Within r²SCAN, Bi₂MnSnS₆ [C2/m] is found to have a volume per atom of 23.9 Å³/atom.